First-principles data

Compound  Space group  Functional  Mean interatomic distance between antimony and its 5 nearest neighbouring atoms [Å]
C2SbO3  C2/m  HSE06+D3  2.177